Simulation summary

| Compound | Space group | Method | E$_{f}$ [eV atom⁻¹] |
|---|---|---|---|
| Ba$_{3}$PtCd$_{5}$ | C2, no. 5 | DFT-r2SCAN | -0.45 |
| LuGeF$_{5}$ | P2$_{1}$, no. 4 | DFT-PBE | -3.17 |
| BAsH$_{2}$ | P3m1, no. 156 | DFT-r2SCAN | -0.07 |
| NbI$_{2}$Cl | P-1, no. 2 | r2SCAN+D4 | -0.94 |